MoVC2 [P-3m1, no. 164], (10-10) surface, film 12.4 angstroms in thickness
functional: DFT-LDA
surface energy γ: 2.39 J m-2

La2Pt6Pd2P [Cm, no. 8], neutral interstitial La, pure-element reservoirs, 33-atom supercell
functional: HSE06 hybrid DFT
remark: doubtful: it includes the strain energy of another functional's geometry
energy of formation: 1.47 eV

Rb3RhCl2F4 [C2/m, no. 12]
functional: SevenNet-0 (machine-learned potential)
remark: doubtful: the cell and its end members may not have kept one structure
mixing energy relative to Rb3RhCl6 and Rb3RhF6 in the P-3m1 structure: 29.17 meV per atom

CaCu2Al [P63/mmc, no. 194], neutral Cu vacancy defect, pure-element reservoirs, 32-atom supercell
functional: DFT (PBEsol)
energy of formation: 0.91 eV

Ta3Al2 [P4/mbm, no. 127]
functional: DFT (PBEsol)
volume: 16.6 Å³/atom

Sc3Au2Ga4 [C2/m, no. 12], (001) surface, film 14.6 angstroms in thickness
functional: HSE06 hybrid DFT
calculated E_gap: 0.00 eV

Rh3Pt12Cu [P4/mmm]
functional: DFT (PBEsol)
formation energy: -0.03 eV/atom

CoPdP [P4/nmm, no. 129], Ni-for-Co substitution, 1 out of 8
functional: DFT (PBEsol)
mean density of states in a window of roughly ±0.4 eV centred on EF: 0.343 states/eV per atom